Computed values

According to r²SCAN, the 99Ru nuclear gamma resonance (NGR) spectrum of Hf2Co3Ru (R-3m) has a Ru Mössbauer isomer shift with respect to ruthenium metal of 0.19 mm/s, a quadrupolar coupling constant at the Ru nucleus of -0.60 mm/s, a main component V_zz of the EFG tensor at Ru of -7.74 ×10²¹ V/m² and an EFG asymmetry parameter η at the Ru site of 0.00. At the r²SCAN level, the 99Ru nuclear gamma resonance (NGR) spectrum of YRu4B4 (I41/acd) shows a Ru Mössbauer isomer shift with respect to ruthenium metal of -0.22 mm/s, a quadrupolar coupling constant at the Ru nucleus of -0.43 mm/s, a main component V_zz of the EFG tensor at Ru of -5.60 ×10²¹ V/m² and an EFG asymmetry parameter η at the Ru site of 0.90. According to r²SCAN, the 99Ru Mössbauer spectrum of URu2Al10 (Cmcm) has a Ru Mössbauer isomer shift with respect to ruthenium metal of -0.31 mm/s, a quadrupolar coupling constant at the Ru nucleus of 0.22 mm/s, a main component V_zz of the EFG tensor at Ru of 2.80 ×10²¹ V/m² and an EFG asymmetry parameter η at the Ru site of 0.20. At the r²SCAN level, the 99Ru Mössbauer spectrum of CrCo2Ru (P4/mmm) shows a Ru Mössbauer isomer shift with respect to ruthenium metal of 0.04 mm/s, a quadrupolar coupling constant at the Ru nucleus of -0.41 mm/s, a main component V_zz of the EFG tensor at Ru of -5.26 ×10²¹ V/m² and an EFG asymmetry parameter η at the Ru site of 0.00. At the r²SCAN level, the 99Ru Mössbauer spectrum of Sc3RuGa3Sn2 (P-62m) shows a Ru Mössbauer isomer shift with respect to ruthenium metal of -0.24 mm/s, a quadrupolar coupling constant at the Ru nucleus of 0.12 mm/s, a main component V_zz of the EFG tensor at Ru of 1.60 ×10²¹ V/m² and an EFG asymmetry parameter η at the Ru site of 0.00. According to r²SCAN, the 99Ru nuclear gamma resonance (NGR) spectrum of La2Y2Ru (C2/m) has a Ru Mössbauer isomer shift with respect to ruthenium metal of 0.33 mm/s, a quadrupolar coupling constant at the Ru nucleus of -0.66 mm/s, a main component V_zz of the EFG tensor at Ru of -8.46 ×10²¹ V/m² and an EFG asymmetry parameter η at the Ru site of 0.07. At the r²SCAN level, the 99Ru Mössbauer spectrum of Sr8RuIr3O16 (I-4) shows a Ru Mössbauer isomer shift with respect to ruthenium metal of -0.17 mm/s, a quadrupolar coupling constant at the Ru nucleus of -0.07 mm/s, a main component V_zz of the EFG tensor at Ru of -0.88 ×10²¹ V/m² and an EFG asymmetry parameter η at the Ru site of 0.17. At the r²SCAN level, the 99Ru nuclear gamma resonance (NGR) spectrum of CoMnRuO6 (P42nm) shows a Ru Mössbauer isomer shift with respect to ruthenium metal of 0.02 mm/s, a quadrupolar coupling constant at the Ru nucleus of 1.36 mm/s, a main component V_zz of the EFG tensor at Ru of 17.6 ×10²¹ V/m² and an EFG asymmetry parameter η at the Ru site of 0.93. At the r²SCAN level, the 99Ru nuclear gamma resonance (NGR) spectrum of La2FeRu3 (R-3m) shows a Ru Mössbauer isomer shift with respect to ruthenium metal of 0.04 mm/s, a quadrupolar coupling constant at the Ru nucleus of -0.66 mm/s, a main component V_zz of the EFG tensor at Ru of -8.48 ×10²¹ V/m² and an EFG asymmetry parameter η at the Ru site of 0.22. According to r²SCAN, the 99Ru nuclear gamma resonance (NGR) spectrum of MoMn4Ru (F-43m) has a Ru Mössbauer isomer shift with respect to ruthenium metal of -0.20 mm/s, a quadrupolar coupling constant at the Ru nucleus of -0.19 mm/s, a main component V_zz of the EFG tensor at Ru of -2.43 ×10²¹ V/m² and an EFG asymmetry parameter η at the Ru site of 0.86. At the r2SCAN+rVV10 level, the 99Ru nuclear gamma resonance (NGR) spectrum of Ru2BrCl5 (Pmmn) shows a Ru Mössbauer isomer shift with respect to ruthenium metal of -0.64 mm/s, a quadrupolar coupling constant at the Ru nucleus of 0.79 mm/s, a main component V_zz of the EFG tensor at Ru of 10.2 ×10²¹ V/m² and an EFG asymmetry parameter η at the Ru site of 0.05. According to r²SCAN, the 99Ru nuclear gamma resonance (NGR) spectrum of V14WRu (Cmmm) has a Ru Mössbauer isomer shift with respect to ruthenium metal of 0.23 mm/s, a quadrupolar coupling constant at the Ru nucleus of -0.12 mm/s, a main component V_zz of the EFG tensor at Ru of -1.52 ×10²¹ V/m² and an EFG asymmetry parameter η at the Ru site of 0.76. At the r²SCAN level, the 99Ru nuclear gamma resonance (NGR) spectrum of Y4Ru2Pd (R-3m) shows a Ru Mössbauer isomer shift with respect to ruthenium metal of 0.19 mm/s, a quadrupolar coupling constant at the Ru nucleus of -0.01 mm/s, a main component V_zz of the EFG tensor at Ru of -0.13 ×10²¹ V/m² and an EFG asymmetry parameter η at the Ru site of 0.00. At the r²SCAN level, the 99Ru nuclear gamma resonance (NGR) spectrum of CeSc3Ru3 (R3m) shows a Ru Mössbauer isomer shift with respect to ruthenium metal of -0.04 mm/s, a quadrupolar coupling constant at the Ru nucleus of 1.16 mm/s, a main component V_zz of the EFG tensor at Ru of 15.0 ×10²¹ V/m² and an EFG asymmetry parameter η at the Ru site of 0.17. According to r2SCAN+rVV10, the 99Ru nuclear gamma resonance (NGR) spectrum of CsRuSe2 (C2/c) has a Ru Mössbauer isomer shift with respect to ruthenium metal of -0.40 mm/s, a quadrupolar coupling constant at the Ru nucleus of -0.95 mm/s, a main component V_zz of the EFG tensor at Ru of -12.3 ×10²¹ V/m² and an EFG asymmetry parameter η at the Ru site of 0.07. According to r²SCAN, the 99Ru Mössbauer spectrum of Hf2RuAl3 (R-3m) has a Ru Mössbauer isomer shift with respect to ruthenium metal of -0.18 mm/s, a quadrupolar coupling constant at the Ru nucleus of 0.32 mm/s, a main component V_zz of the EFG tensor at Ru of 4.18 ×10²¹ V/m² and an EFG asymmetry parameter η at the Ru site of 0.00. At the r²SCAN level, the 99Ru nuclear gamma resonance (NGR) spectrum of La4Ni3Ru (Pmm2) shows a Ru Mössbauer isomer shift with respect to ruthenium metal of 0.03 mm/s, a quadrupolar coupling constant at the Ru nucleus of 0.20 mm/s, a main component V_zz of the EFG tensor at Ru of 2.64 ×10²¹ V/m² and an EFG asymmetry parameter η at the Ru site of 0.41. At the r²SCAN level, the 99Ru nuclear gamma resonance (NGR) spectrum of Zr2RuGe2 (C2/m) shows a Ru Mössbauer isomer shift with respect to ruthenium metal of -0.36 mm/s, a quadrupolar coupling constant at the Ru nucleus of 0.40 mm/s, a main component V_zz of the EFG tensor at Ru of 5.19 ×10²¹ V/m² and an EFG asymmetry parameter η at the Ru site of 0.14. According to r²SCAN, the 99Ru nuclear gamma resonance (NGR) spectrum of Sr2BiRuO6 (P21/c) has a Ru Mössbauer isomer shift with respect to ruthenium metal of -0.01 mm/s, a quadrupolar coupling constant at the Ru nucleus of 0.06 mm/s, a main component V_zz of the EFG tensor at Ru of 0.71 ×10²¹ V/m² and an EFG asymmetry parameter η at the Ru site of 0.68. At the r²SCAN level, the 99Ru nuclear gamma resonance (NGR) spectrum of NiRu4Ir4 (I4/mmm) shows a Ru Mössbauer isomer shift with respect to ruthenium metal of -0.04 mm/s, a quadrupolar coupling constant at the Ru nucleus of 0.21 mm/s, a main component V_zz of the EFG tensor at Ru of 2.77 ×10²¹ V/m² and an EFG asymmetry parameter η at the Ru site of 0.22. At the r²SCAN level, the 99Ru Mössbauer spectrum of CaLa2MgRu (P4/mmm) shows a Ru Mössbauer isomer shift with respect to ruthenium metal of -0.04 mm/s, a quadrupolar coupling constant at the Ru nucleus of -1.32 mm/s, a main component V_zz of the EFG tensor at Ru of -17.1 ×10²¹ V/m² and an EFG asymmetry parameter η at the Ru site of 0.00. At the r²SCAN level, the 99Ru nuclear gamma resonance (NGR) spectrum of NiRuIr (Ama2) shows a Ru Mössbauer isomer shift with respect to ruthenium metal of -0.06 mm/s, a quadrupolar coupling constant at the Ru nucleus of -0.15 mm/s, a main component V_zz of the EFG tensor at Ru of -1.95 ×10²¹ V/m² and an EFG asymmetry parameter η at the Ru site of 0.55. According to r²SCAN, the 99Ru Mössbauer spectrum of Ni2Ru (C2/m) has a Ru Mössbauer isomer shift with respect to ruthenium metal of 0.06 mm/s, a quadrupolar coupling constant at the Ru nucleus of -0.11 mm/s, a main component V_zz of the EFG tensor at Ru of -1.37 ×10²¹ V/m² and an EFG asymmetry parameter η at the Ru site of 0.92. According to r²SCAN, the 99Ru nuclear gamma resonance (NGR) spectrum of La6Ni4RuAl3Sn (P-6m2) has a Ru Mössbauer isomer shift with respect to ruthenium metal of 0.13 mm/s, a quadrupolar coupling constant at the Ru nucleus of 0.68 mm/s, a main component V_zz of the EFG tensor at Ru of 8.79 ×10²¹ V/m² and an EFG asymmetry parameter η at the Ru site of 0.00.